Computed values

formula & symmetry & system & method & remark & result \\
\hline
bilayer of GaSe-type Ga2SeTe (Se-Ga-Ga-Te from the bottom) on SnSe2 sliding from AbC AbbA to AbC BccB stacking & - & sites labeled bottom to top, uppercase for anions and lowercase for cations, strained to the same lattice parameter & DFT-LDA & not checked against measurements; rough, as the gap is nearly or fully closed & shift in the vacuum electrostatic potential step, Δ(V$_{above}$ − V$_{below}$) 66.3 mV; switchable 2D polarization (half the absolute change in out-of-plane dipole moment per unit area) 0.294 pC/m; activation energy for interlayer sliding from AbC AbbA stacking 29.00 meV per unit cell; sliding barrier per area out of AbC AbbA stacking 2.296 meV Å⁻²; energy barrier to sliding out of AbC BccB stacking 15.04 meV per unit cell; peak interlayer shear stress (out of AbC AbbA stacking) 495 MPa \\
antipolar orthorhombic (Pbca) HfO2 with Se on 1.56% of the anion sites & - & fully relaxed Hf$_{32}$O$_{63}$Se supercell & r²SCAN & not checked against measurements & minimum pseudocubic lattice parameter 5.032 Å; intermediate axis length of the pseudocubic unit cell 5.077 Å; longest pseudocubic lattice parameter 5.253 Å \\
GaInO$_{4}$Zn & R3m, #160 & Ba$_{Zn}$ defect & HSE & the host's gap may be too narrow & (0/1+) defect level above the top of the valence band 0.16 eV; (0/1+) defect level below the bottom of the conduction band 2.90 eV \\
Al8SbAs7 & F-43m & P on Al's site, an ordered alloy, on the 16e site with 3 As + 1 Sb neighbours at a mean 2.49 Å & HSE & - & luminescence band width at 300 K for capture of an electron by the defect with charge +2 0.27 eV \\
amorphous In-Ga-Zn oxide (In:Ga:Zn = 2:3:1) & - & Zn atom (bonded to 4 O; 1.75 Å from the defect) at an O vacancy with one H 4.2 Å away (charge -1; as H on metal; the missing O was bonded to 2 In and 2 Ga; the metals nearest to the vacant site are In at 1.6 Å, Zn at 1.8 Å, Ga at 1.9 Å, Ga at 3.1 Å and Ga at 3.6 Å) & r²SCAN & such values missed their lab check; a learned potential made the glass; it may ionize in a larger cell; metals trap two of the electrons, and in HSE06 such forms are almost never as stable as charge +1 & C_Q(⁶⁷Zn) -15.2 MHz; asymmetry parameter of the nuclear quadrupole interaction 0.36 \\
exchange reaction TiHCl$_{3}$(g) + SiH$_{4}$(g) → TiH$_{2}$Cl$_{2}$(g) + SiH$_{3}$Cl(g) & - & - & transition-state theory with Eckart tunneling on ωB97M-V//ωB97X-D3(BJ) & not checked against measurements & common logarithm of the high-pressure limiting rate coefficient in cm³ molecule⁻¹ s⁻¹ at 100 °C -27.7; common logarithm of the high-pressure limiting rate coefficient in cm³ molecule⁻¹ s⁻¹ at 200 °C -24.7; common logarithm of the high-pressure limiting rate coefficient in cm³ molecule⁻¹ s⁻¹ at 300 °C -22.7; common logarithm of the high-pressure limiting rate coefficient in cm³ molecule⁻¹ s⁻¹ at 400 °C -21.3 \\
AlSc & Pm-3m, #221 & Bi diffusing by the vacancy mechanism, starting from Bi_Sc + V_Sc, lowest-energy pair with Bi moved to the Al site & optB86b-vdW on r²SCAN geometries & not checked against measurements; the whole cell distorts, so it may depend on the cell's size; an upper bound; activation energies built on it missed their lab check & migration barrier in all three dimensions 1.50 eV; highest saddle-point energy for solute jumps, relative to the most stable solute–vacancy pair 1.39 eV \\
monoclinic As$_{2}$Te$_{3}$ & - & Pd$_{i}$ defect & HSE & a lower state may be missing; a charge may not be stable; this method missed its lab check on levels & zero-phonon line for electron capture in charge state +1 0.57 eV; Franck–Condon relaxation energy on electron trapping by the +1 charge state 0.09 eV; vertical emission energy for radiative electron capture by the +1 state 0.48 eV; luminescence band width at 300 K for capture of an electron by the defect with charge +1 0.16 eV \\
amorphous Ga-Zn oxide (Ga:Zn = 5:1) & - & O atom (bonded to 2 Ga and 1 Zn; 1.67 Å from the defect) at interstitial H (charge -1; as a hydroxyl; nearest metals Ga at 2.4 Å, Ga at 2.6 Å, Zn at 2.6 Å, Ga at 2.7 Å and Zn at 2.9 Å) & r²SCAN & not checked against measurements; a learned potential made the glass; metals trap two of the electrons; includes a lasting rearrangement of the glass; without the cell's charged background, about 0.2 eV higher per unit of positive charge; with the core hole its sign may differ & initial-state ΔBE(O 1s) vs. the O mean in the defect-free film 0.01 eV; initial-state oxygen 1s core-electron binding energy minus that of the same atom without the defect 0.44 eV \\
dissociation of adsorbed HCOOH into adsorbed HCOO and H on C$_{6}$H$_{6}$-precovered Mo(110) (1.7 C$_{6}$H$_{6}$ per nm²) & - & slab area 1.75 × 10⁻¹⁴ cm² per cell & r²SCAN+rVV10//rev-vdW-DF2 & not checked against measurements & ΔE of reaction with adsorbates at infinite separation -1.31 eV \\
polar o-ZrO$_{2}$ co-doped with cation-site Sc (3.12%) and anion-site H (1.56%) & - & zero stress, one Zr$_{31}$ScO$_{63}$H special quasirandom structure (SQS) & r²SCAN+rVV10 & - & average Born effective charge of Sc 3.93 e; average Born effective charge of Zr 5.36 e; average Born effective charge of O -2.69 e; average Born effective charge of H -0.99 e \\
bare Ir(111) & - & band of the C-H stretch of CH3 bonded to N (mixed with the antisymmetric C-H stretch of CH3 bonded to N; the higher in wavenumber of 2 such; 3 modes per cell) at the reacting site after the step Ti(NMe2)4 → Ti(NMe2)3* + NMe2*, 1.0 nm² cell & GGA-PBEsol & such values missed their lab check in r2SCAN+rVV10; the product may have lower forms & harmonic band position averaged over modes with intensities as weights 2919 cm^-1 \\
Pca2_1 Hf$_{0.5}$Zr$_{0.5}$O$_{2}$(111) ferroelectric capacitor with Rh(111) electrodes under short-circuit boundary conditions & - & 6 cation planes thick, ordered alloy, fcc Rh strained to fit the film, abrupt single-domain model, polarization counted from cubic fluorite, with 1/2 O added and 1/2 H added for each outermost cation at its top interface, polarized away from the top interface & LDA on r²SCAN+rVV10 geometries & not checked against measurements; includes any change in the interface's reconstruction & energy change from the stoichiometric interface relative to O$_{2}$ and H$_{2}$ at 0 K, uncorrected -2.82 eV per OH added \\
MoBr$_{4}$(ads) → MoBr$_{3}$(ads) + Br(ads) on Mo$_{3}$Si(110) (Si termination, I precoverage 5.9 nm⁻²) & - & slab area 1.35 × 10⁻¹⁴ cm² per cell & harmonic transition-state theory on rev-vdW-DF2 & this method missed its lab check on clean surfaces' barriers; an adsorbed state may be short-lived; may be too fast, as any rise to the separated fragments isn't counted & log10(k$_{1}$/s⁻¹), forward step, T = 200 °C 5.5; log10(k$_{1}$/s⁻¹), forward step, T = 300 °C 6.5; log10(k$_{1}$/s⁻¹), forward step, T = 400 °C 7.2 \\
Ga$_{2}$O$_{3}$ in the amorphous state & - & Ga atom (bonded to 4 O; 3.58 Å from the defect) at interstitial H (charge +1; as a hydroxyl; nearest metals Ga at 2.4 Å, Ga at 2.5 Å, Ga at 2.7 Å, Ga at 3.0 Å and Ga at 3.5 Å) & r²SCAN & such values missed their lab check; a learned potential made the glass; includes a lasting rearrangement of the glass & gallium-71 quadrupolar coupling C_Q 15.4 MHz; asymmetry parameter of the nuclear quadrupole interaction 0.54 \\
monoclinic ZrO2 & P21/c & Mg on Zr's site next to Ti on Zr's site, charge -2 & r²SCAN & such values missed their lab check & initial-state O 1s core-level binding-energy shift relative to the perfect crystal (single atom 2.9 Å from the defect center, highest value among 3 inequivalent sites at that distance) -0.57 eV; initial-state O 1s core-level binding energy shift relative to the pristine crystal for an atom 3.0 Å from the defect center -0.55 eV; initial-state O 1s core-level binding energy shift relative to the pristine crystal for an atom 3.2 Å from the defect center -0.33 eV; initial-state O 1s core-level binding energy shift relative to the pristine crystal for an atom 3.6 Å from the defect center -0.35 eV; initial-state O 1s core-level binding energy shift relative to the pristine crystal for an atom 3.9 Å from the defect center -0.78 eV; initial-state O 1s ΔBE referenced to the defect-free host (1 atom, distance to defect center 4.1 Å, algebraic minimum over 2 nonequivalent sites at that distance) -0.78 eV \\